Computed values

Na₃BaSr₂BiSb₂ (No. 38) / r2SCAN+rVV10 / principal component of the electric field gradient at the antimony site 2.59 ×10²¹ V/m² / electric field gradient asymmetry η at the antimony nucleus 0.46 / Sb quadrupolar coupling magnitude 34.0 MHz / maximum antimony nuclear quadrupole resonance (NQR) frequency 9.83 MHz
ZrTeSeS (No. 11) / r2SCAN+rVV10 / stiffness coefficient c11 126 GPa / stiffness coefficient c12 26.2 GPa / stiffness coefficient c13 13.7 GPa / stiffness coefficient c22 116 GPa / stiffness coefficient c23 12.9 GPa / stiffness coefficient c33 46.2 GPa
NbPd₂Au (No. 6) / r²SCAN / D(EF) 0.57 per eV per atom
Y₂CoAl₈ (No. 123) / r²SCAN / ε2 at 0.5 eV excluding the intraband (Drude) term 26 / ε2 at 0.75 eV excluding the intraband (Drude) term 21 / ε2 at 1 eV excluding the intraband (Drude) term 28 / ε2 at 1.25 eV excluding the intraband (Drude) term 27 / ε2 at 1.5 eV excluding the intraband (Drude) term 24 / ε2 at 2 eV excluding the intraband (Drude) term 25
Ba₂Pd₆SnB (No. 166) / r²SCAN (remark: metallic, and in good metals electrons carry most of the heat) / Pugh's ratio B/G 3.68 / longitudinal sound velocity vL 3.79 km/s / transverse wave speed cT 1.69 km/s / mean acoustic wave velocity 1.91 km/s / θD 208 K / minimum lattice thermal conductivity 0.53 W/mK
La₂IrAuZn₄ (No. 38) / r²SCAN (remark: elastically unstable) / ρ_calc 9.59 g cm⁻³
Ca₃Pt₂Zn (No. 62) / r²SCAN / total DOS at the Fermi energy calculated with SOC 0.38 per eV per atom / binding energy per atom relative to free atoms (SOC included) 3.78 eV atom⁻¹
La4Se3 (R-3m) / r2SCAN+rVV10 / bare Drude plasma energy 2.41 eV / lowest of the three principal unscreened plasma energies 1.07 eV / ħω of the lowest plasmon 11.34 eV / localised surface plasmon Q factor (−ε1/ε2) for 633 nm light 0.34 / fraction of incident sunlight absorbed by an opaque specimen 49 % / luminous transmittance of a 10 nm thick film 63 %
KCuCl2F (I4/mcm) / r²SCAN / net magnetic moment μ 0.0 Bohr magnetons per atom
Na₃ScSb₂Te₆ (No. 12) / r2SCAN+SOC / VB spin splitting 0.00 meV / VB spin-splitting coefficient α 0.00 eV Å / energy separation of the spin-split conduction bands 0.00 meV / spin-splitting coefficient αCB 0.00 eV Å
YAgGe (No. 216) / r²SCAN / stiffness coefficient c11 114 GPa / stiffness coefficient c12 67.9 GPa / stiffness coefficient c44 40.3 GPa
LaTeO₄F (No. 12) / r²SCAN / hole effective mass mh* at 8° from the (001) normal 4.0 m_e / hole effective mass at 8° from the a axis 11 m_e / hole effective mass along the b axis 42 m_e
barium tungsten oxide (No. 11) / r²SCAN / stiffness coefficient c44 37.3 GPa / stiffness coefficient c55 38.5 GPa / stiffness coefficient c66 87.9 GPa / stiffness coefficient c15 -5.8 GPa / stiffness coefficient c25 7.8 GPa / stiffness coefficient c35 -0.7 GPa
NaBeInF₄ (No. 11) / r2SCAN+rVV10 shifted to the HSE06 gap / static refractive index n(0) 1.70 / ε_inf 2.88 / 589 nm refractive index 1.76 / optical birefringence (λ → ∞) 0.165 / birefringence (λ = 589 nm) 0.225 / Abbe value 14
Pd₃Cu₂As (No. 65) / r²SCAN / D(EF) 0.44 per eV per atom
Co₅NiGa₆ (No. 65) / r²SCAN / saturation magnetization 0.001 T / Fermi-level spin polarization 3 %